Pd6Zn2Bi (C2/m); r²SCAN; electrons per atom (filled shells, Pd 4d): 9.5; band centre from the Fermi level (filled shells, Pd 4d): -2.70 eV; electrons per atom (filled shells, Zn 3d): 10; band centre from the Fermi level (filled shells, Zn 3d): -7.17 eV; electrons per atom (filled shells, Bi 6s): 1.8; band centre from the Fermi level (filled shells, Bi 6s): -11.30 eV
Co$_{2}$NiZnC (P4/mmm); r²SCAN; electrons per atom (filled shells, Co 3d): 7.8; band centre from the Fermi level (filled shells, Co 3d): -2.34 eV; electrons per atom (filled shells, Ni 3d): 8.8; band centre from the Fermi level (filled shells, Ni 3d): -2.12 eV; electrons per atom (filled shells, Zn 3d): 10; band centre from the Fermi level (filled shells, Zn 3d): -7.14 eV
Na3FeSiO4(CO3) (P21/m); r2SCAN+U; electrons per atom (filled shells, O 2p): 5.1; band centre from the valence band top (filled shells, O 2p): -2.72 eV
Hg$_{3}$HfS$_{2}$Cl$_{6}$ (P2$_{1}$/c); r2SCAN+rVV10; electrons per atom (filled shells, Hg 5d): 9.9; band centre from the valence band top (filled shells, Hg 5d): -5.53 eV; electrons per atom (filled shells, Hf 5d): 2.4; electrons per atom (filled shells, S 3p): 4.7; band centre from the valence band top (filled shells, S 3p): -2.15 eV; electrons per atom (filled shells, Cl 3p): 5.5
Cs$_{3}$Tl$_{2}$NpF$_{9}$ (P-3m1); r2SCAN+U; electrons per atom (filled shells, Cs 5p): 5.9; band centre from the valence band top (filled shells, Cs 5p): -7.74 eV; electrons per atom (filled shells, Tl 6s): 1.8; band centre from the valence band top (filled shells, Tl 6s): -2.69 eV; electrons per atom (filled shells, Tl 6p): 0.5; band centre from the valence band top (filled shells, Tl 6p): -3.70 eV
ScRhBi2 (P4/nmm); r²SCAN; electrons per atom (filled shells, Bi 6p): 3.4; band centre from the Fermi level (filled shells, Bi 6p): -3.38 eV
SrAgSn$_{2}$ (Cmcm); r²SCAN; electrons per atom (filled shells, Ag 4d): 9.8; band centre from the Fermi level (filled shells, Ag 4d): -5.35 eV; electrons per atom (filled shells, Sn 5s): 1.6; band centre from the Fermi level (filled shells, Sn 5s): -7.47 eV; electrons per atom (filled shells, Sn 5p): 3.2; band centre from the Fermi level (filled shells, Sn 5p): -2.61 eV
ZnCr$_{3}$(SO$_{4}$)$_{6}$ (R3); r2SCAN+U; electrons per atom (filled shells, Zn 3d): 10; band centre from the Fermi level (filled shells, Zn 3d): -3.83 eV; electrons per atom (filled shells, Cr 3d): 4.0; band centre from the Fermi level (filled shells, Cr 3d): -2.71 eV; electrons per atom (filled shells, S 3p): 1.2; band centre from the Fermi level (filled shells, S 3p): -6.75 eV
Y$_{7}$Te$_{2}$ (Pnma); r2SCAN+rVV10; electrons per atom (filled shells, Y 4d): 2.1; band centre from the Fermi level (filled shells, Y 4d): -1.25 eV; electrons per atom (filled shells, Te 5s): 1.6; band centre from the Fermi level (filled shells, Te 5s): -12.40 eV; electrons per atom (filled shells, Te 5p): 4.5; band centre from the Fermi level (filled shells, Te 5p): -4.16 eV
L21 Ni$_{2}$HfSn; r²SCAN; electrons per atom (filled shells, Ni 3d): 8.9; band centre from the Fermi level (filled shells, Ni 3d): -2.08 eV; electrons per atom (filled shells, Hf 5d): 3.3; band centre from the Fermi level (filled shells, Hf 5d): -3.08 eV; electrons per atom (filled shells, Sn 5s): 1.3; band centre from the Fermi level (filled shells, Sn 5s): -8.96 eV
Zr$_{3}$As$_{2}$ (Pnma); r²SCAN; electrons per atom (filled shells, Zr 4d): 3.1; band centre from the Fermi level (filled shells, Zr 4d): -2.30 eV; electrons per atom (filled shells, As 4s): 1.5; band centre from the Fermi level (filled shells, As 4s): -11.79 eV; electrons per atom (filled shells, As 4p): 3.7; band centre from the Fermi level (filled shells, As 4p): -3.90 eV
Sr2Cu3GaGe4 (P-4m2); r²SCAN; electrons per atom (filled shells, Cu 3d): 9.7; band centre from the Fermi level (filled shells, Cu 3d): -3.31 eV; electrons per atom (filled shells, Ga 4s): 1.1; band centre from the Fermi level (filled shells, Ga 4s): -7.20 eV; electrons per atom (filled shells, Ga 4p): 2.2; band centre from the Fermi level (filled shells, Ga 4p): -4.33 eV
V$_{8}$Ga$_{2}$C$_{3}$N$_{3}$ (P-3m1); r²SCAN; electrons per atom (filled shells, V 3d): 3.7; band centre from the Fermi level (filled shells, V 3d): -3.00 eV; electrons per atom (filled shells, Ga 4s): 1.2; band centre from the Fermi level (filled shells, Ga 4s): -6.72 eV; electrons per atom (filled shells, Ga 4p): 2.3; band centre from the Fermi level (filled shells, Ga 4p): -3.58 eV
Eu2(AsO4)(CO3) (P-1); r²SCAN; electrons per atom (filled shells, As 4s): 0.5; band centre from the Fermi level (filled shells, As 4s): -10.53 eV; electrons per atom (filled shells, As 4p): 1.2; band centre from the Fermi level (filled shells, As 4p): -7.06 eV; electrons per atom (filled shells, O 2p): 4.8; band centre from the Fermi level (filled shells, O 2p): -4.78 eV
Li$_{13}$Cd$_{3}$ (Amm2); r²SCAN; electrons per atom (filled shells, Cd 4d): 10; band centre from the Fermi level (filled shells, Cd 4d): -8.91 eV
C12H22N4O10 (P-1); r2SCAN+rVV10; electrons per atom (filled shells, N 2p): 3.6; band centre from the valence band top (filled shells, N 2p): -6.17 eV
K$_{2}$YNpSe$_{4}$ (P2/m); r2SCAN+rVV10; electrons per atom (filled shells, K 3p): 6.0; band centre from the valence band top (filled shells, K 3p): -14.56 eV; electrons per atom (filled shells, Y 4d): 1.7; electrons per atom (filled shells, Np 6d): 1.9; electrons per atom (filled shells, Np 5f): 4.2; band centre from the valence band top (filled shells, Np 5f): -0.70 eV
Ca$_{8}$Ga$_{2}$Al (C2/m); r²SCAN; electrons per atom (filled shells, Ga 4s): 1.6; band centre from the Fermi level (filled shells, Ga 4s): -5.85 eV; electrons per atom (filled shells, Ga 4p): 3.9; band centre from the Fermi level (filled shells, Ga 4p): -1.19 eV; electrons per atom (filled shells, Al 3p): 3.7; band centre from the Fermi level (filled shells, Al 3p): -1.16 eV
Li2MnI4 (I-42m); r2SCAN+U+rVV10; electrons per atom (filled shells, Mn 3d): 5.3; band centre from the valence band top (filled shells, Mn 3d): -3.51 eV; electrons per atom (filled shells, I 5p): 5.6; band centre from the valence band top (filled shells, I 5p): -1.40 eV
La$_{5}$YCo$_{3}$ (C2/m); r²SCAN; electrons per atom (filled shells, La 5d): 2.3; band centre from the Fermi level (filled shells, La 5d): -1.62 eV; electrons per atom (filled shells, La 4f): 0.2; band centre from the Fermi level (filled shells, La 4f): -1.42 eV; electrons per atom (filled shells, Y 4d): 1.8; band centre from the Fermi level (filled shells, Y 4d): -1.51 eV
Ti8In2Sb (C2/m); r²SCAN; electrons per atom (filled shells, Ti 3d): 2.9; band centre from the Fermi level (filled shells, Ti 3d): -1.30 eV; electrons per atom (filled shells, In 5s): 1.2; band centre from the Fermi level (filled shells, In 5s): -6.24 eV; electrons per atom (filled shells, In 5p): 2.6; band centre from the Fermi level (filled shells, In 5p): -2.68 eV
Nb$_{5}$Ru$_{10}$AlB$_{4}$ (P4/m); r²SCAN; electrons per atom (filled shells, B 2p): 2.4; band centre from the Fermi level (filled shells, B 2p): -4.50 eV
Sc$_{4}$Pt$_{3}$Ga (R-3m); r²SCAN; electrons per atom (filled shells, Sc 3d): 1.8; band centre from the Fermi level (filled shells, Sc 3d): -2.75 eV; electrons per atom (filled shells, Pt 5d): 9.0; band centre from the Fermi level (filled shells, Pt 5d): -3.76 eV; electrons per atom (filled shells, Ga 4s): 1.3; band centre from the Fermi level (filled shells, Ga 4s): -6.64 eV
Pd$_{3}$GaSb (P2$_{1}$/m); r²SCAN; electrons per atom (filled shells, Sb 5s): 1.6; band centre from the Fermi level (filled shells, Sb 5s): -9.91 eV; electrons per atom (filled shells, Sb 5p): 3.2; band centre from the Fermi level (filled shells, Sb 5p): -3.91 eV